First-principles data

| Crystal | Case | Theory | Remark | Length of the shortest titanium–bromine bond [Å] | Longest Ti–Br bond length [Å] | z coordinate relative to the highest non-hydrogen atom of the slab without adsorbate [Å] |
|---|---|---|---|---|---|---|
| a-SiO2 functionalized with OH at 4.1 groups/nm² | Ti atom (in a molecule with no bond to the surface; bonded to 4 Br) of intact adsorbed TiBr4, coverage = 0.69/nm2 | r²SCAN+rVV10 | one small patch, and a learned potential made the glass; the surface is metastable, as it has a lower form | 2.30 | 2.36 | 0.2 |